Simulation summary

At the r²SCAN level, the (100) surface of HfCu2Si2 in I4/mmm (3.7 Å film) shows an E_surf of 1.90 J/m².

According to HSE06, ZrPd2O6 in P-31m has a computed smallest direct gap of 2.945 eV.

At the HSE06+D3 level, a neutral Se interstitial in ScSb3Se3Te3 in Cm (30-atom cell) shows a maximum host-atom displacement of 0.832 Å.

At the HSE06 level, Ba6Pt2Au(10-10) in P-31m, #162 (20.5 Å thin film) (remark: doubtful: it includes the strain energy of another functional's geometry) shows an E_surf of 0.49 J/m².

According to HSE06, HfPt2Cu(100) in I4/mmm, #139 (7.9 Å thin film) has a mean density of states in a window of roughly ±0.2 eV centred on EF of 0.678 states/eV per atom.

According to LDA, Mg3S2Se(010) in Cc, #9 (6.1 Å thin film) (remark: doubtful: it includes the strain energy of another functional's geometry) has an E_surf of 0.66 J/m².

At the r²SCAN+SOC level, La4RuAu(110) in C2/c, #15 (13.9 Å thin film) (remark: doubtful: it includes the strain energy of another functional's geometry) shows an E_surf of 0.69 J/m².

At the WC level, YPt2In(100) in P2_1/m, #11 (10.5 Å thin film) (remark: doubtful) shows a mean density of states in a window of roughly ±0.2 eV centred on EF of 0.503 states/eV per atom.